Calculated properties

Compound; Space group; Case; Functional; Compression modulus [GPa]; experiment
InAlAsSb; P3m1; -; DFT-PBE; 48; -
LaIn3; Pm-3m; -; DFT-PBE; 49; -
YRuBi; F-43m; -; SCAN; 100; -
PdNi2; P-3m1; -; PET-OMat-S (machine-learned potential); 187; -
layered hexagonal AlN; -; initially P63/mmc; MACE-MPA-0 (machine-learned potential); 223; AlN (wurtzite, P63mc): bulk modulus 202 GPa
TiCrC2; P4/mmm; -; PET-OMat-S (machine-learned potential); 218; -
CrCoF2Cl2; Cmmm; -; MACE-MPA-0 (machine-learned potential); 59; -
CdHg2S3; P3m1; -; MACE-MPA-0 (machine-learned potential); 49; -